DFT results

[BEEF-vdW] TaMo (space group Pmmm), (1 1 0) facet, film 11.7 angstroms in thickness: DOS within ~0.2 eV of EF = 0.743 states/eV per atom